Calculated properties

CCSD(T)//ωB97X-D3(BJ) run on dipolar dissociation (DD) channel e⁻ + SnCl2(OH)2 → [OH]⁻ + [SnCl2(OH)]⁺ + e⁻ (gas phase) (remark: not checked against measurements) finished: thermodynamic energy threshold E_thr at 0 K = 10.45 eV
r2SCAN-D4//ωB97X-D3(BJ) run on the gas-phase dissociative electron attachment e⁻ + AlH3(OMe2) → AlH3⁻ + Me2O (remark: not checked against measurements) finished: thermodynamic energy threshold E_thr at 0 K = 0.44 eV
r2SCAN-D4//ωB97X-D3(BJ) run on gas-phase dissociative ionization e⁻ + GaEt2Cl → GaEtCl⁺ + C2H5 + 2 e⁻ (remark: not checked against measurements) finished: thermodynamic energy threshold E_thr at 0 K = 9.62 eV
B2GP-PLYP-D3(BJ)//ωB97X-D3(BJ) run on the gas-phase dissociative ionization e⁻ + Si(OMe)3(O2CH) → Si(OMe)2(O2CH) + OCH3⁺ (rearranged) + 2 e⁻ (remark: not checked against measurements) finished: thermodynamic energy threshold E_thr at 0 K = 12.23 eV
PBE0-D3(BJ)//ωB97X-D3(BJ) run on gas-phase dissociative ionization e⁻ + Sn(OH)(OiPr) → Sn(OH) + OiPr⁺ (rearranged) + 2 e⁻ (remark: not checked against measurements) finished: thermodynamic energy threshold E_thr at 0 K = 9.09 eV
B2GP-PLYP-D3(BJ)//ωB97X-D3(BJ) run on the gas-phase ion-pair formation e⁻ + InF2Cl → InFCl⁺ + F⁻ + e⁻ (remark: not checked against measurements) finished: thermodynamic energy threshold E_thr at 0 K = 9.55 eV
B2GP-PLYP-D3(BJ)//ωB97X-D3(BJ) run on the gas-phase ion-pair formation e⁻ + GaCl2(NEtMe) → GaCl2⁻ + NEtMe⁺ (rearranged) + e⁻ (remark: not checked against measurements) finished: thermodynamic energy threshold E_thr at 0 K = 5.37 eV
r2SCAN-D4//ωB97X-D3(BJ) run on the gas-phase dissociative electron attachment e⁻ + SiEtCl → SiEt + Cl⁻ (remark: not checked against measurements) finished: thermodynamic energy threshold E_thr at 0 K = 0.94 eV
PBE0-D3(BJ)//ωB97X-D3(BJ) run on the gas-phase dissociative ionization e⁻ + RuO(OH)2 → Ru(OH)2⁺ + O + 2 e⁻ (remark: not checked against measurements; a ground state's spin is unsure) finished: thermodynamic energy threshold E_thr at 0 K = 13.19 eV
r2SCAN-D4//ωB97X-D3(BJ) run on electron-impact fragmentation of CuCl(PH3) gas into the anion CuCl⁻ and the cation PH3⁺ (remark: not checked against measurements) finished: thermodynamic energy threshold E_thr at 0 K = 10.15 eV
B2GP-PLYP-D3(BJ)//ωB97X-D3(BJ) run on SiF3⁺ + H + 2e⁻ channel in electron ionization of gaseous SiHF3 (remark: not checked against measurements) finished: thermodynamic energy threshold E_thr at 0 K = 13.28 eV
B2GP-PLYP-D3(BJ)//ωB97X-D3(BJ) run on gas-phase dissociative electron attachment e⁻ + AlMe2(O2CH) → AlMe(O2CH)⁻ (rearranged) + CH3 (remark: not checked against measurements) finished: thermodynamic energy threshold E_thr at 0 K = 2.54 eV
PBE0-D3(BJ)//ωB97X-D3(BJ) run on reaction TeH(SiH3)(g) + e⁻ → Te(SiH3)⁻(g) + H(g) (remark: not checked against measurements) finished: thermodynamic energy threshold E_thr at 0 K = 0.31 eV
PBE0-D3(BJ)//ωB97X-D3(BJ) run on gas-phase ion-pair formation e⁻ + ScCl3(NCMe) → ScCl3⁻ + MeCN⁺ + e⁻, NCMe: acetonitrile (remark: not checked against measurements) finished: thermodynamic energy threshold E_thr at 0 K = 11.30 eV
PBE0-D3(BJ)//ωB97X-D3(BJ) run on gas-phase dissociative ionization e⁻ + PCl2(NEt2) → PCl2⁺ + NEt2 + 2 e⁻ (remark: not checked against measurements) finished: thermodynamic energy threshold E_thr at 0 K = 11.63 eV
ωB97M-V//ωB97X-D3(BJ) run on the gas-phase dissociative electron attachment e⁻ + SiH2(OH)2 → SiH(OH)2⁻ + H (remark: not checked against measurements) finished: thermodynamic energy threshold E_thr at 0 K = 2.84 eV
ωB97M-V//ωB97X-D3(BJ) run on the gas-phase dissociative ionization e⁻ + Ir(NMe2)2 → Ir(NMe2)⁺ + NMe2 + 2 e⁻ (remark: not checked against measurements; a ground state's spin is unsure) finished: thermodynamic energy threshold E_thr at 0 K = 10.57 eV
PBE0-D3(BJ)//ωB97X-D3(BJ) run on reaction LaI3(g) + e⁻ → LaI2⁻(g) + I(g) (remark: not checked against measurements) finished: thermodynamic energy threshold E_thr at 0 K = 2.43 eV
ωB97M-V//ωB97X-D3(BJ) run on the gas-phase dissociative electron attachment e⁻ + Sn(dmamp)2 → Sn(dmamp)⁻ (rearranged) + dmamp, dmamp: 1-dimethylamino-2-methyl-2-propoxo (remark: not checked against measurements) finished: thermodynamic energy threshold E_thr at 0 K = 3.67 eV
CCSD(T)//ωB97X-D3(BJ) run on reaction IrHCl2(g) + e⁻ → IrCl2⁻(g) + H(g) (remark: not checked against measurements) finished: thermodynamic energy threshold E_thr at 0 K = -0.32 eV
ωB97M-V//ωB97X-D3(BJ) run on the gas-phase dissociative ionization e⁻ + HMe-amd → Me-amd⁺ (rearranged) + H + 2 e⁻, parent molecule: N,N'-dimethylacetamidine finished: thermodynamic energy threshold E_thr at 0 K = 12.21 eV
ωB97M-V//ωB97X-D3(BJ) run on the gas-phase ion-pair formation e⁻ + InH2(AsH3) → InH2⁻ + AsH3⁺ + e⁻ (remark: not checked against measurements) finished: thermodynamic energy threshold E_thr at 0 K = 8.58 eV
ωB97M-V//ωB97X-D3(BJ) run on the gas-phase ion-pair formation e⁻ + MoCp2(NH2)2 → MoCp(NH2)2⁺ + Cp⁻ + e⁻ (remark: not checked against measurements; a ground state's spin is unsure) finished: thermodynamic energy threshold E_thr at 0 K = 6.53 eV
ωB97M-V//ωB97X-D3(BJ) run on ion-pair production in the gas phase (e + HCOCl → CHCl⁺ + O⁻ + e) (remark: not checked against measurements) finished: thermodynamic energy threshold E_thr at 0 K = 15.40 eV